PBEsol + Boltzmann transport with a constant mean free path predicts that Zr5Sn3Se in P6_3/mcm, #193 (r2SCAN structure) (remark: the same calculation in r2SCAN missed its lab check; the mean Hall coefficient's sign depends on the scattering that is assumed; so anisotropic that a polycrystal's value can lie far from the mean) has an ordinary RH at 295 K (H ∥ a, low-field limit, negative if electron-like) of 1.58 ×10⁻¹⁰ m³/C, a normal Hall coefficient at 295 K in a weak magnetic field parallel to c (negative for n-type conduction) of -2.84 ×10⁻¹⁰ m³/C and a low-field ordinary Hall constant at 295 K, averaged over field directions (positive if hole-like) of 0.104 ×10⁻¹⁰ m³/C.
r2SCAN + Boltzmann transport with a constant mean free path predicts that C14 Laves phase KNa2 (r2SCAN structure) (remark: this method missed its lab check; a lower, magnetic state may exist; the bands' parts of the mean Hall coefficient nearly cancel, so unequal scattering could change even its sign) has an ordinary RH at 295 K (H ∥ a, low-field limit, negative if electron-like) of -3.69 ×10⁻¹⁰ m³/C, a normal Hall coefficient at 295 K in a weak magnetic field parallel to c (negative for n-type conduction) of -1.92 ×10⁻¹⁰ m³/C and a low-field ordinary Hall constant at 295 K, averaged over field directions (positive if hole-like) of -3.10 ×10⁻¹⁰ m³/C.
r2SCAN + spin-orbit coupling + Boltzmann transport with a constant mean free path predicts that Ni3Sn4 in C2/m, #12 (r2SCAN structure, axes b < c < a) (remark: the same calculation in r2SCAN missed its lab check; so anisotropic that a polycrystal's value can lie far from the mean) has a low-field ordinary Hall constant at 295 K, averaged over field directions (positive if hole-like) of 3.46 ×10⁻¹⁰ m³/C.
PBEsol + Boltzmann transport with a constant mean free path predicts that YPdGe in Imm2, #44 (r2SCAN structure, axes a < c < b) (remark: the same calculation in r2SCAN missed its lab check; so anisotropic that a polycrystal's value can lie far from the mean) has an ordinary RH at 295 K (H ∥ a, low-field limit, negative if electron-like) of 0.871 ×10⁻¹⁰ m³/C, a low-field Hall coefficient R0 for H ∥ b at T = 295 K of 6.77 ×10⁻¹⁰ m³/C, a normal Hall coefficient at 295 K in a weak magnetic field parallel to c (negative for n-type conduction) of 6.31 ×10⁻¹⁰ m³/C and a low-field ordinary Hall constant at 295 K, averaged over field directions (positive if hole-like) of 4.65 ×10⁻¹⁰ m³/C.
LAK + Boltzmann transport with a constant relaxation time predicts that CaZnPb in P6_3/mmc, #194 (r2SCAN structure) (remark: the same calculation in r2SCAN missed its lab check on Hall coefficients for a constant mean free path; the mean Hall coefficient's sign depends on the scattering that is assumed; so anisotropic that a polycrystal's value can lie far from the mean) has an ordinary RH at 295 K (H ∥ a, low-field limit, negative if electron-like) of 47.8 ×10⁻¹⁰ m³/C, a normal Hall coefficient at 295 K in a weak magnetic field parallel to c (negative for n-type conduction) of 140 ×10⁻¹⁰ m³/C and a low-field ordinary Hall constant at 295 K, averaged over field directions (positive if hole-like) of 78.6 ×10⁻¹⁰ m³/C.
r2SCAN + Boltzmann transport with a constant relaxation time predicts that LaPdCd2 in Cmcm, #63 (r2SCAN structure, axes a < c < b) (remark: this method missed its lab check on Hall coefficients for a constant mean free path; a component's sign depends on the scattering that is assumed; so anisotropic that a polycrystal's value can lie far from the mean) has an ordinary RH at 295 K (H ∥ a, low-field limit, negative if electron-like) of -0.585 ×10⁻¹⁰ m³/C, a low-field Hall coefficient R0 for H ∥ b at T = 295 K of 3.34 ×10⁻¹⁰ m³/C, a normal Hall coefficient at 295 K in a weak magnetic field parallel to c (negative for n-type conduction) of 2.79 ×10⁻¹⁰ m³/C and a low-field ordinary Hall constant at 295 K, averaged over field directions (positive if hole-like) of 1.85 ×10⁻¹⁰ m³/C.
PBEsol + Boltzmann transport with a constant mean free path gives LaNiAsO in P4/nmm (r2SCAN structure) (remark: the same calculation in r2SCAN missed its lab check; the mean Hall coefficient's sign depends on the scattering that is assumed; so anisotropic that a polycrystal's value can lie far from the mean; numerically unsure, as it hardly conducts in one direction) an ordinary RH at 295 K (H ∥ a, low-field limit, negative if electron-like) of 0.664 ×10⁻¹⁰ m³/C, a normal Hall coefficient at 295 K in a weak magnetic field parallel to c (negative for n-type conduction) of -0.929 ×10⁻¹⁰ m³/C and a low-field ordinary Hall constant at 295 K, averaged over field directions (positive if hole-like) of 0.133 ×10⁻¹⁰ m³/C.
r2SCAN + Boltzmann transport with a constant relaxation time predicts that Li2PdAl in F-43m, #216 (r2SCAN structure) (remark: this method missed its lab check on Hall coefficients for a constant mean free path; the mean Hall coefficient's sign depends on the scattering that is assumed) has an ordinary low-field Hall coefficient RH at 295 K (negative for electrons) of 0.482 ×10⁻¹⁰ m³/C.
HSE06 + Boltzmann transport with a constant relaxation time gives CaIrSn2 in Cmcm, #63 (r2SCAN structure, axes a < c < b) (remark: the same calculation in r2SCAN missed its lab check on Hall coefficients for a constant mean free path) an ordinary RH at 295 K (H ∥ a, low-field limit, negative if electron-like) of 5.14 ×10⁻¹⁰ m³/C, a low-field Hall coefficient R0 for H ∥ b at T = 295 K of 4.86 ×10⁻¹⁰ m³/C, a normal Hall coefficient at 295 K in a weak magnetic field parallel to c (negative for n-type conduction) of 3.25 ×10⁻¹⁰ m³/C and a low-field ordinary Hall constant at 295 K, averaged over field directions (positive if hole-like) of 4.42 ×10⁻¹⁰ m³/C.
PBEsol + Boltzmann transport with a constant mean free path predicts that antiperovskite La3AlN (r2SCAN structure) (remark: the same calculation in r2SCAN missed its lab check; without dispersion, so weakly bound layers or chains may lie too far apart) has an ordinary low-field Hall coefficient RH at 295 K (negative for electrons) of 0.191 ×10⁻¹⁰ m³/C.
r2SCAN + Boltzmann transport with a constant relaxation time predicts that Li2ZnGe in P6_3/mmc, #194 (r2SCAN structure) (remark: this method missed its lab check on Hall coefficients for a constant mean free path; so anisotropic that a polycrystal's value can lie far from the mean) has an ordinary RH at 295 K (H ∥ a, low-field limit, negative if electron-like) of -30.8 ×10⁻¹⁰ m³/C, a normal Hall coefficient at 295 K in a weak magnetic field parallel to c (negative for n-type conduction) of 15.3 ×10⁻¹⁰ m³/C and a low-field ordinary Hall constant at 295 K, averaged over field directions (positive if hole-like) of -15.4 ×10⁻¹⁰ m³/C.
PBEsol + Boltzmann transport with a constant relaxation time gives Rh4Pb5 in Fmmm, #69 (r2SCAN structure, axes a < b < c) (remark: the same calculation in r2SCAN missed its lab check on Hall coefficients for a constant mean free path; a component's sign depends on the scattering that is assumed) an ordinary RH at 295 K (H ∥ a, low-field limit, negative if electron-like) of -1.16 ×10⁻¹⁰ m³/C, a low-field Hall coefficient R0 for H ∥ b at T = 295 K of 3.15 ×10⁻¹⁰ m³/C, a normal Hall coefficient at 295 K in a weak magnetic field parallel to c (negative for n-type conduction) of 3.13 ×10⁻¹⁰ m³/C and a low-field ordinary Hall constant at 295 K, averaged over field directions (positive if hole-like) of 1.71 ×10⁻¹⁰ m³/C.
PBEsol + Boltzmann transport with a constant relaxation time gives D019 LaAl3 (r2SCAN structure) (remark: the same calculation in r2SCAN missed its lab check on Hall coefficients for a constant mean free path; the mean Hall coefficient's sign depends on the scattering that is assumed; so anisotropic that a polycrystal's value can lie far from the mean) an ordinary RH at 295 K (H ∥ a, low-field limit, negative if electron-like) of 5.10 ×10⁻¹⁰ m³/C, a normal Hall coefficient at 295 K in a weak magnetic field parallel to c (negative for n-type conduction) of 2.10 ×10⁻¹⁰ m³/C and a low-field ordinary Hall constant at 295 K, averaged over field directions (positive if hole-like) of 4.10 ×10⁻¹⁰ m³/C.
LAK + Boltzmann transport with a constant mean free path gives Ba5Al5Sn in P-6m2, #187 (r2SCAN structure) (remark: the same calculation in r2SCAN missed its lab check) an ordinary RH at 295 K (H ∥ a, low-field limit, negative if electron-like) of 13.8 ×10⁻¹⁰ m³/C, a normal Hall coefficient at 295 K in a weak magnetic field parallel to c (negative for n-type conduction) of -5.20 ×10⁻¹⁰ m³/C and a low-field ordinary Hall constant at 295 K, averaged over field directions (positive if hole-like) of 7.44 ×10⁻¹⁰ m³/C.
r2SCAN + spin-orbit coupling + Boltzmann transport with a constant relaxation time predicts that Ca5Pb3 in P6_3/mcm, #193 (r2SCAN structure) (remark: the same calculation in r2SCAN missed its lab check on Hall coefficients for a constant mean free path; so anisotropic that a polycrystal's value can lie far from the mean) has an ordinary RH at 295 K (H ∥ a, low-field limit, negative if electron-like) of -20.6 ×10⁻¹⁰ m³/C, a normal Hall coefficient at 295 K in a weak magnetic field parallel to c (negative for n-type conduction) of 10.1 ×10⁻¹⁰ m³/C and a low-field ordinary Hall constant at 295 K, averaged over field directions (positive if hole-like) of -10.4 ×10⁻¹⁰ m³/C.
r2SCAN + spin-orbit coupling + Boltzmann transport with a constant mean free path predicts that Hf3Al3C5 in P6_3/mmc, #194 (r2SCAN structure) (remark: the same calculation in r2SCAN missed its lab check; so anisotropic that a polycrystal's value can lie far from the mean; numerically unsure, as it hardly conducts in one direction) has an ordinary RH at 295 K (H ∥ a, low-field limit, negative if electron-like) of -4.47 ×10⁻¹⁰ m³/C, a normal Hall coefficient at 295 K in a weak magnetic field parallel to c (negative for n-type conduction) of -6.28 ×10⁻¹⁰ m³/C and a low-field ordinary Hall constant at 295 K, averaged over field directions (positive if hole-like) of -5.07 ×10⁻¹⁰ m³/C.